Computed values

1. ordered Zr$_{0.5}$Ti$_{0.5}$CrGe (space group I4mm, no. 107): DFT (r2SCAN) bulk elastic modulus 120 GPa
2. TaPtCu (space group Imm2): DFT (r2SCAN) bulk elastic modulus 237 GPa